1. N_O + F near the interface of amorphous Al$_{2}$O$_{3}$ on amorphous InGaZnO$_{4}$, at a depth of 0.2 Å in amorphous InGaZnO$_{4}$ from interface 1: HISS (remark: one site in one model; not checked against measurements) F binding energy at fixed charge state q = 0 (free-atom reference, positive = bound) 2.70 eV, F binding energy at fixed charge state q = -1 (free-atom reference, positive = bound) 2.44 eV, energy required to remove the F atom to a free atom, with the Fermi level at the CBM of amorphous InGaZnO$_{4}$ 2.94 eV
2. regular Si-Si bond with added F near the interface of SiO2 on Si(001), at a depth of 0.2 Å in amorphous SiO$_{2}$ from interface 2: HISS (remark: one site in one model; not checked against measurements) binding energy relative to an isolated F atom with the Fermi level at the Si valence band maximum (positive = bound) 4.38 eV, binding energy relative to an isolated F atom with the Fermi level at Si midgap (positive = bound) 3.67 eV
3. O vacancy with added F near the amorphous HfO$_{2}$/amorphous InGaZn$_{4}$O$_{7}$ interface, at a depth of 6.7 Å in amorphous InGaZn$_{4}$O$_{7}$ from interface 1: r²SCAN (remark: one site in one model; a lower structure may be missing; not checked against measurements) fluorine binding energy (positive when bound, relative to the free atom) for E$_{F}$ at the top of the valence band of amorphous InGaZn$_{4}$O$_{7}$ 3.06 eV, energy released on binding a free F atom, with the Fermi level at mid-gap of amorphous InGaZn$_{4}$O$_{7}$ 3.72 eV, energy required to remove the F atom to a free atom, with the Fermi level at the CBM of amorphous InGaZn$_{4}$O$_{7}$ 4.38 eV